At the r2SCAN+D4 level, monoclinic CuScHf3Ge4Se12 in P2_1 shows an incompressibility of 27 GPa. According to DD-r2SCANH with spin-orbit coupling, tetragonal BaZrSeS2 in P4/mbm has a theoretical E_g of 1.38 eV. At the DFT (PBEsol) level, hexagonal K2HfSi3O9 in P6_3/m shows a theoretical E_g of 4.85 eV. According to r2SCAN meta-GGA, the hexagonal BaAlGe(10-11) surface in P-6m2 has a surface formation energy of 0.59 J m⁻².